{"compound": "InCl3/Si(100)-p(2×2), clean surface with buckled dimers", "system": "coverage 0.85 per nm², intact", "method": "ωB97M-V//r²SCAN+rVV10", "remark": "the same calculation in r2SCAN+rVV10 missed its lab check; partly dissociated, with a bond stretched by over 18%; counts from the monomer, though the vapour can be largely dimers; at best metastable, as a reacted form is lower in r2SCAN+rVV10", "adsorption energy (negative if bound) [eV]": -3.56}
{"compound": "CNMe adsorbed on α-cristobalite SiO2(101) with 4.9 single silanols per nm²", "system": "coverage 0.61 per nm², intact", "method": "HSE06-D3//r²SCAN+rVV10", "remark": "the same calculation in r2SCAN+rVV10 missed its lab check", "adsorption energy (negative if bound) [eV]": -0.71}
{"compound": "CoCp(CO)2 adsorbed on fluorinated α-Al2O3(0001), with 15.3 bridging F per nm²", "system": "coverage 0.73 per nm², intact", "method": "r²SCAN+rVV10", "remark": "not checked against measurements", "adsorption energy (negative if bound) [eV]": -0.48}
{"compound": "atomic H adsorbed on TiN(111), with a full layer of O in the places of the next N, and H on one O in three", "system": "coverage 1.08 per nm²", "method": "RPA@PBEsol//r²SCAN+rVV10", "remark": "not checked against measurements; an idealized termination; at best metastable, as a reacted form is lower in r2SCAN+rVV10", "adsorption energy (negative if bound) [eV]": -1.98}
{"compound": "Si(OEt)4 adsorbed on amorphous HfO2 with 6.7 OH per nm²", "system": "coverage 0.84 per nm², intact", "method": "rev-vdW-DF2//r²SCAN+rVV10", "remark": "not checked against measurements; one small patch, and a learned potential made the glass; a bond of the surface opens", "adsorption energy (negative if bound) [eV]": -1.45}
{"compound": "atomic Cl on Cl-precovered Mo(110) (7.1 Cl/nm²)", "system": "1.12 nm² cell", "method": "rev-vdW-DF2", "remark": "this method missed its lab check on clean surfaces; the layer rearranges into a higher form than its reference, and a lower one may exist", "adsorption energy E_ads (negative = bound) [eV]": -3.55, "adsorption energy difference from the bare surface (positive if weaker) [eV]": 0.87}